Q: What does PBEsol on r2SCAN geometries give for beryllium diffusion by exchange with a vacancy in Al3Sc in Pm-3m (substitutional on the Al site, paired with V_Al) (remark: not checked against measurements; activation energies built on it missed their lab check)?
A: The migration barrier (in all three dimensions) is 1.05 eV and the top of the highest hop in which the guest moves (above the lowest guest-vacancy pair) is 1.03 eV.

Q: What does ωB97X-D3(BJ) give for an intermediate of the gas-phase ligand exchange MgCp2 + AlCl3 → MgCpCl + AlCpCl2 (singlet spin state, old bonds retained alongside the new)?
A: The Mg-C distance (bond that the reaction breaks) is 2.50 Å, the Mg-C Mayer bond order (bond that the reaction breaks) is 0.37, the Al-Cl distance (bond that the reaction breaks) is 2.19 Å, the Al-Cl Mayer bond order (bond that the reaction breaks) is 0.82, the Mg-Cl distance (bond that the reaction forms) is 2.45 Å and the Mg-Cl Mayer bond order (bond that the reaction forms) is 0.40.

Task: estimate the rev-vdW-DF2 result for the decomposition of surface-bound N2H4 to surface-bound NH2NH and H on Mo(110) with 1.8 coadsorbed CH2CHCHCH2 per nm² (A = 1.12 nm²) (remark: not checked against measurements; the layer has a lower arrangement that the search missed).
Answer: reaction energy (each species adsorbed separately) -1.37 eV

Task: estimate the LAK on r2SCAN geometries result for a Ga atom (bonded to 5 O; 3.47 Å from the defect) at an O vacancy holding one H (charge -1; as H on metal; the missing O was bonded to 3 In and 1 Ga; nearest metals In at 1.9 Å, Ga at 2.1 Å, In at 2.1 Å, In at 2.6 Å and In at 3.3 Å) in In-Ga-O in the amorphous phase (In:Ga at. ratio 2:1) (remark: such values missed their lab check; a learned potential made the glass; the structure isn't a minimum in HSE06; it may ionize in a larger cell; metals trap two of the electrons, and in HSE06 such forms are almost never as stable as charge +1).
Answer: quadrupole coupling C_Q of ⁷¹Ga -14.4 MHz

Task: estimate the PBEsol on rescaled r2SCAN geometries result for an extra N atom in amorphous W36Si14N50 (mean over cells, without zero-point energy) (remark: not checked against measurements; the glass itself settled at a site, which makes this unsure; a learned potential made the glass).
Answer: solution energy at the most stable site (per atom, from N2 gas) -1.50 eV

Q: What does r2SCAN+rVV10 give for the band of the symmetric Al-C stretch of CH3 bonded to Al (mixed with the rock of CH3 bonded to Al; one mode per cell) at the reacting site before the step O-H* + O-AlMe2* → (O)2AlMe* + CH4 (earlier: AlMe3 monomer binds at O-H and loses Me as CH4) on amorphous InGaZnO4 slab bearing 6.9 OH per square nanometer of surface (simulation cell of 1.2 nm²) (remark: one small patch, and a learned potential made the glass; noisy force constants)?
A: The Cartesian force constant between the bond's two atoms (along the bond) is 11.7 eV/Å² and the share of the named motion in the band is 36 %.

Q: What does harmonic transition-state theory on optB88-vdW//rev-vdW-DF2 give for CH2* + O* → CH* + OH* on Rh(100) (remark: the same calculation in rev-vdW-DF2 missed its lab check on barriers)?
A: The log10 of the forward rate constant in s⁻¹ (200 °C, per site at unit coverages) is 4.7, the log10 of the forward rate constant in s⁻¹ (300 °C, per site at unit coverages) is 6.0, the log10 of the forward rate constant in s⁻¹ (400 °C, per site at unit coverages) is 6.9 and the log10 of the backward rate constant in s⁻¹ (300 °C, per site at unit coverages) is -0.2.

Q: What does r²SCAN give for Cr solute atom at the Σ3 (112) symmetric tilt grain boundary about [1-10] in fcc Cu (one solute per 0.63 nm² of boundary area) (remark: not checked against measurements)?
A: The free-surface segregation energy from a substitutional site in bulk Cu (negative if bound) (solute left where the cleavage finds it) is -0.09 eV.

Task: estimate the HSE06 result for a cobalt-for-zirconium substitution (Co(Zr)) in m-ZrO2 (charge 0, spin 5/2, about C1 symmetry, nucleus: Zr with 7 O at 2.05 to 2.26 Å, 3.8 Å from the atom with the most spin).
Answer: net spin on the atom (in its Voronoi cell) 0.010 electrons, net s spin on the atom (in its PAW sphere) 0.003 electrons, net p spin on the atom (in its PAW sphere) 0.002 electrons, net d spin on the atom (in its PAW sphere) 0.005 electrons and net f spin on the atom (in its PAW sphere) 0.001 electrons

Task: estimate the HSE06 on r2SCAN+rVV10 geometries result for polar orthorhombic (Pca21) Hf0.5Zr0.5O2 with Sr on 3.12% of the cation sites and compensating vacancies on 1.56% of the O sites ((001) film, εxx = εyy = -3%, single SQS cell (Zr16Hf15SrO63), lowest unconstrained switching pathway found, 32 f.u. switched).
Answer: calculated band gap (at the transition state) 5.4 eV

Task: estimate the HSE06 on r2SCAN geometries result for an In atom (neighbours O at 2.06, 2.12, 2.14, 2.21 and 2.29 Å; nearest metal In at 3.12 Å; 2.2 Å from the defect) at an O vacancy (charge +2; the missing O was bonded to 2 In and 1 Ga; nearest metals In at 2.2 Å, In at 2.3 Å, Ga at 2.8 Å, Ga at 3.3 Å and Ga at 3.5 Å) in In-Ga-O in the amorphous phase (In:Ga at. ratio 1:2) (remark: such values missed their lab check, which had only other elements; a learned potential made the glass; includes a lasting rearrangement of the glass).
Answer: quadrupole coupling C_Q of ¹¹⁵In 173 MHz and field-gradient asymmetry η 0.37

Q: What does r2SCAN+rVV10 with PBEsol's Born charges and ε∞ give for Er-substituted SrZrO3 perovskite (2 Er replacing Zr, 1 O vacancy, 8-f.u. cell) (0 K clamped monodomain response, lowest-energy atomic arrangement found, zero-stress geometry in Pm, axes apc ≤ bpc ≤ cpc) (remark: this method missed its lab check; the cell is polar, so this may be a frozen ferroelectric's response)?
A: The mean static permittivity is 30.3, the static permittivity along a is 35.5, the static permittivity along b is 27.4 and the static permittivity along c is 27.9.

Task: estimate the HSE06 result for Zn replacing Hf near the interface of an amorphous HfO2 layer on amorphous InGaZnO4 (at a depth of 2.6 Å in amorphous HfO2 from interface 2, 6-fold coordinated by O) (remark: one site in one model; a metastable level; includes a wider rearrangement of the stack; involves a charge at which the stack's own anions bond to each other; not converged with the cell's size; this method missed its lab check; includes rebonding).
Answer: vertical level above valence band of amorphous InGaZnO4 (charge +1 to 0) 3.49 eV, relaxation energy after the vertical transition (charge +1 to 0) 1.68 eV, vertical level above valence band of amorphous InGaZnO4 (charge 0 to +1) 0.28 eV, relaxation energy after the vertical transition (charge 0 to +1) 1.53 eV and mass-weighted displacement ΔQ between the charge states (+1/0) 7.8 amu^½ Å

Q: What does transition-state theory on HSE06-D3(BJ)//r2SCAN+rVV10 give for the ligand transfer F* + Ga(CH3)3 → CH3* + GaF(CH3)2, which hands CH3 to a top Al atom (originally bonded to 4 F and 2 O) on amorphous-phase AlOF (cell area 1.39 nm²) (remark: r2SCAN+rVV10 missed its lab check on barriers; a higher saddle may lie on the way; a lower path may exist; one site of one small amorphous model; the barrier may be largely the molecule's release from another site; the products lie above the transition state; the starting site has a lower form)?
A: The log10 of the rate constant of crossing the barrier in s⁻¹ (from the adsorbed state, 150 °C) is 1.6, the log10 of the rate constant of crossing the barrier in s⁻¹ (from the adsorbed state, 250 °C) is 3.6 and the log10 of the rate constant of crossing the barrier in s⁻¹ (from the adsorbed state, 350 °C) is 4.9.

Q: What does PBEsol on HSE06 geometries give for a bismuth-for-silicon substitution (Bi(Si)) in β-Si3N4 in P63/m (charge -2, spin 1/2, about Cs symmetry, nucleus: N with 3 Si at 1.73 to 1.77 Å, 3.06 Å from the atom with the most spin, mean of 2 alike)?
A: The isotropic ¹⁴N hyperfine coupling a is 5.88 MHz, the axial ¹⁴N hyperfine coupling b (A∥ = a + 2b) is 1.17 MHz, the quadrupole coupling eQVzz/h of ¹⁴N is -2.09 MHz and the net spin on the atom (in its Voronoi cell) is 0.037 electrons.

Task: estimate the HISS result for the nitrogen–nitrogen complex (N(O)–N(O)) in monoclinic HfO2 in P21/c (O sites with 3 Hf ligands, mean bond length 2.08 Å, and 3 Hf ligands, mean bond length 2.08 Å, net spin moment 1 μB when the charge is +3 and 2 μB when it is +2, metastable geometry at charge +3) (remark: it has rearranged away from the named sites; the spin is unsure).
Answer: mass-weighted displacement ΔQ between the charge states (+3/+2) 2.82 amu^½ Å and largest displacement of an atom between the charge states (+3/+2) 0.15 Å